Calculated properties

Task: estimate the optB88-vdW//rev-vdW-DF2 result for the reaction Ru(chd)(CO)3* → Ru(chd)(CO)2* + CO* on Ru(0001) precovered with 5.0 O per nm² (1.59 nm² cell, chd: 1,3-cyclohexadiene) (remark: the same calculation in rev-vdW-DF2 missed its lab check on clean surfaces' barriers).
Answer: activation barrier from the adsorbed reactant 0.11 eV, energy of the transition state relative to the gas-phase reactant -2.60 eV and energy of the transition state less that on the clean surface, both relative to the gas 0.74 eV

Q: What does r²SCAN give for a C vacancy near the interface of SiO2 on 4H-SiC(1-100) (at a depth of 5.6 Å in the 4H-SiC from interface 1, site bound to 4 Si) (remark: one site in one model; a metastable level in HSE06; not converged with the cell's size; an unsure charge correction; the same calculation in HSE06 missed its lab check)?
A: The transition level above valence band of 4H-SiC (0/-2) is 1.87 eV, the transition level above valence band of 4H-SiC (-1/-2) is 1.53 eV and the transition level above valence band of 4H-SiC (-2/-3) is 2.04 eV.

Task: estimate the PBEsol on r2SCAN+rVV10 geometries result for a vacuum-separated Hf0.5Zr0.5O2 (100) slab containing 6 cation planes and constructed from the antipolar orthorhombic structure (space group Pbca) (orientation given in the axes of a 10.0 × 5.2 × 5.1 Å cell, Hf planes alternating with Zr planes, 1 H2O per surface, in-plane cell area 27 Å²) (remark: the same calculation in r2SCAN+rVV10 missed its lab check).
Answer: surface energy (mean of both faces, relative to the crystal and free H2O at 0 K) 0.73 J/m2 and energy change from the bare film (per H2O taken up, negative if favorable) -1.823 eV

Q: What does ωB97M-V//ωB97X-D3(BJ) give for the gas-phase reaction Hf(CH3)2Cp2 + cyclo[NHSiH2NHSiH2] → Hf(NHSiH2NHSiH2CH3)(CH3)Cp2 (second reactant: a molecular model of a silazane ring of two Si; surface modeled: silicon nitride)?
A: The Eckart tunneling factor at the highest transition state (100 °C) is 1, the Eckart tunneling factor at the highest transition state (200 °C) is 1, the Eckart tunneling factor at the highest transition state (300 °C) is 1 and the Eckart tunneling factor at the highest transition state (400 °C) is 1.

Q: What does r²SCAN give for a Ga atom (with a share of the trapped electrons; neighbours O at 1.90, 1.92 and 1.94 Å; nearest metal Ga at 2.42 Å; 1.83 Å from the defect) at an O vacancy (charge 0; the missing O was bonded to 4 Ga; nearest metals Ga at 1.8 Å, Ga at 2.1 Å, Ga at 2.3 Å, Ga at 2.3 Å and Ga at 3.2 Å) in a-In-Ga-O (cation ratio In:Ga = 1:2) (remark: not checked against measurements; a learned potential made the glass; with the core hole its sign may differ)?
A: The initial-state Ga 1s binding-energy shift (relative to its element's mean in the defect-free film) is 0.25 eV and the initial-state Ga 1s binding-energy shift (relative to the same atom without the defect) is 0.19 eV.

Q: What does HSE06 on r2SCAN geometries give for an O atom (neighbours Ga at 1.94 Å (which has 4 O), Zn at 1.94 Å (4 O), Zn at 2.03 Å (4 O); 2.32 Å from the defect) at interstitial H (charge 0; as H on metal; nearest metals Zn at 1.8 Å, Zn at 1.8 Å, Ga at 2.5 Å, Zn at 2.9 Å and Zn at 3.0 Å) in amorphous 1:1:2 indium-gallium-zinc oxide (remark: a learned potential made the glass; the structure isn't a minimum in HSE06; this form is never the stable one in HSE06)?
A: The net s spin on the atom (in its PAW sphere) is 0.005 electrons and the net p spin on the atom (in its PAW sphere) is 0.152 electrons.

Task: estimate the r2SCAN with semicore states result for an O atom (bonded to 1 Ga and 2 Zn at 1.84 to 1.98 Å) in low-density amorphous InGaZnO4 (5.24 g/cm³) (defect-free, melt-quenched sample 5) (remark: such values missed their lab check; a learned potential made the glass).
Answer: quadrupole coupling C_Q of ¹⁷O 3.45 MHz

Task: estimate the scalar-relativistic r2SCAN result for a two-atom system of uncharged V and As in free space (lowest-lying state found, central collision (b = 0), energy in the centre-of-mass frame) (remark: not checked against measurements; r2SCAN's free V atom has a configuration that isn't the lowest in CCSD(T)).
Answer: distance of closest approach (at 1 eV) 1.731 Å, distance of closest approach (at 3 eV) 1.654 Å, distance of closest approach (at 10 eV) 1.490 Å, distance of closest approach (at 30 eV) 1.269 Å and distance of closest approach (at 100 eV) 1.013 Å

Q: What does r²SCAN give for B at the coincidence interface of Mo(110) with Si-terminated 3C-SiC(111) (one solute atom per 0.84 nm², matched at 6:5 surface cells, rotated by 19.5°, SiC strained by 2.3% and 0.2%) (remark: not checked against measurements; an idealized interface, with no sites tried inside the SiC)?
A: The segregation energy from an interstitial site in bulk Mo (negative if bound) (most stable site) is -2.12 eV.

Task: estimate the r2SCAN+rVV10 result for a SrRuO3/t-BaTiO3 (P4mm)/SrRuO3 (001) junction with SrO-terminated electrodes at zero bias (short circuit) (17 cation planes thick, ending in TiO2, cubic perovskite SrRuO3 strained to fit the film, abrupt single-domain model, with Zr in place of all the outermost cations at its top interface, polarized toward the top interface, planes counted from the interface that the polarization points away from) (remark: not checked against measurements).
Answer: density of states at the Fermi level in cation plane 7 2.2e-06 per eV per cation, density of states at the Fermi level in cation plane 8 4.3e-08 per eV per cation, density of states at the Fermi level in cation plane 9 3.7e-07 per eV per cation, density of states at the Fermi level in cation plane 10 1.2e-08 per eV per cation, density of states at the Fermi level in cation plane 11 2.3e-06 per eV per cation and density of states at the Fermi level in cation plane 12 1.9e-07 per eV per cation

Task: estimate the HSE06 result for a zinc–oxygen divacancy in B4 ZnO (charge +1, spin 1/2, about C1 symmetry, nucleus: O with 3 Zn at 1.89 to 1.90 Å, 3.5 Å from the atom with the most spin).
Answer: net p spin on the atom (in its PAW sphere) 0.018 electrons

Task: estimate the r2SCAN+rVV10//rev-vdW-DF2 result for H2* + F* → HF* + H* on Ir(111) (remark: not checked against measurements).
Answer: reaction energy (each species adsorbed separately) -0.95 eV

Task: estimate the RPBE ΔSCF on r2SCAN+rVV10 geometries result for an N atom (bonded to H and 2 C, and to Mo of the surface) of intact adsorbed pyrrole on bare (110)-oriented molybdenum surface (adsorbed at an areal density of 0.89/nm²) (remark: its lab check passed, but had no case like this).
Answer: core-level N 1s binding energy (from the Fermi level, calibrated to one measured line) 399.81 eV

Q: What does r2SCAN+rVV10 give for wurtzite-type GaN with lutetium substituted on 8.33% of the cation sites ((0001) growth plane, +1% biaxial strain, one quasi-random Ga44Lu4N48 simulation cell, free of domain walls) (remark: not checked against measurements)?
A: The elastic constant C11 is 316 GPa, the elastic constant C12 is 124 GPa, the elastic constant C13 is 105 GPa, the elastic constant C33 is 323 GPa and the elastic constant C44 is 91 GPa.

Q: What does r2SCAN ΔSCF on r2SCAN+rVV10 geometries give for a Si atom (in C2H8NOSi; bonded to H, O and N, and to O of the surface) of the adsorbed product of the step O-SiH(NMe2)2* + H2O → O-SiH(NMe2)(OH)* + HNMe2 (earlier: SiH(NMe2)3 binds at O-H and loses NMe2 as HNMe2) on α-cristobalite SiO2(101) with 4.9 single silanols per nm² (coverage 0.61 per nm²) (remark: its lab check passed, but had no case like this; the product may have lower forms)?
A: The core-level Si 2p3/2 binding energy (from the vacuum level of the adsorbate-free surface, calibrated to one measured line) is 107.57 eV, the core-level Si 2p3/2 binding-energy shift (relative to the substrate's own line) is -1.07 eV, the initial-state part of the Si 2p3/2 shift (relative to the substrate's own line) is -1.07 eV and the final-state (screening) part of the Si 2p3/2 shift (relative to the substrate's own line) is 0.00 eV.

Q: What does optB88-vdW//rev-vdW-DF2 give for adsorbed CH3Cl on Si/Ti-terminated Ti5Si3(0001) (remark: the same calculation in rev-vdW-DF2 missed its lab check; the program warned about an electronic state; some starts fell apart, so it may be short-lived)?
A: The adsorption energy (negative if bound) is -0.79 eV and the formation energy (against CH4(g), HCl(g) and H2(g)) is 0.03 eV.